Calculated properties

1. kesterite-type InZn₂CuS₄: an optimally tuned hybrid (PBE-based) tuned fraction of short-range exact exchange 26.9 %, spread of the Wannier function used for tuning 0.68 Å²
2. rubidium bisulfide (P2₁/m): r²SCAN volume 27 Å^3/atom
3. Al₂Ba₃N₄ (Pnna): Boltzmann equation in r²SCAN wave-like tunneling fraction of the lattice thermal conductivity at room temperature from the Boltzmann transport equation with r2SCAN 16.15 %, max/min LTC anisotropy at room temperature (DFT-r2SCAN + BTE) 3.28, minimum over directions of the r2SCAN lattice thermal conductivity (LTC) at room temperature 1.69 W/(m·K), average relative linewidth ⟨Γ/ω⟩ at room temperature from the r2SCAN phonon Boltzmann equation 1.96 %, κl,avg (300 K, phonon BTE, r2SCAN) 3.00 W/(m·K)
4. Sn₂Mg₂Ba (P4/nmm): GGA-PBEsol ρ(300 K) for 8 nm × 8 nm wire 66.1 μΩ·cm
5. (1 0 2) chalcopyrite lithium selenoindate surface (I4̄2d): r²SCAN specific surface energy 0.5 J m-2
6. K3HoSi2O7 (P63/mcm): PBE0, of the electrons alone, at long wavelengths birefringence Δn 0.002, refractive index 1.599
7. Mn₃Rb₂Te₄ (Ibam): Boltzmann equation in r²SCAN wave-like tunneling fraction of the lattice thermal conductivity at room temperature from the Boltzmann transport equation with r2SCAN 13.78 %, average relative linewidth ⟨Γ/ω⟩ at room temperature from the r2SCAN phonon Boltzmann equation 2.38 %
8. Ir₂SrO₆ (P3̄1m): r²SCAN (remark: the magnetic order is undecided) largest atomic magnetic moment 0.72 Bohr magnetons, magnetisation μ0M 0.00 T
9. MoSc₃N₄ (I4̄3m): HSE heat of formation -1.7 eV atom⁻¹
10. Au₄PdLa₈ (R3̄m): GGA-PBEsol shear modulus of elasticity 8 GPa, Young's modulus 23 GPa
11. cubic SrZrO3 (Pm-3m), (110) surface: r²SCAN (remark: may be polar) specific surface energy 3.6 J m-2
12. ZnCa₃O (Pm3̄m): Meep, on r²SCAN+rVV10 WGP extinction ratio at 193 nm 7.9 dB, TM transmittance of the wire-grid polarizer at 193 nm 21 %
13. cubic sodium wolframate: r²SCANh calculated electronic band gap 6.7 eV
14. (1 0 1) CdMg₂Se₃ surface (Cc): r²SCAN+rVV10 specific surface energy 0.6 J m-2
15. VIn₃O₆ (R3̄): r²SCAN compression modulus 176 GPa
16. zirconium(IV) molybdate (P3̄1c): HSE calculated electronic band gap 4.5 eV
17. L12 Co₃Ti (Pm3̄m): r²SCAN calculated electronic band gap 0.0 eV
18. Ag2GaAlSe2S2 (C2): HSE calculated electronic band gap 2.3 eV
19. tetraindium triselenide (Pnnm): HSE06 with spin-orbit coupling where it matters, at 300 K electron density-of-states effective mass (HSE06) 0.21 mₑ
20. La3Rh4Ge4 (Immm): GGA-PBEsol calculated electronic band gap 0.0 eV
21. YLa₃O₆ (R3̄): HSE electronic contribution to the dielectric constant 3.70, minimum optical phonon frequency at q = 0 77 cm-1, highest optical phonon frequency for q → 0 including the nonanalytic term 573 cm-1
22. AlGaCu₂Te₄ (I4̄): DD-r²SCANH with spin-orbit coupling offset of the lowest direct gap above the band gap computed with DD-r²SCANH 0.14 eV
23. SnIn₂O₅ (Cmcm): r²SCANh calculated electronic band gap 2.9 eV
24. Zn₂GeS₄ (I4̄): r²SCAN heat of formation -0.7 eV atom⁻¹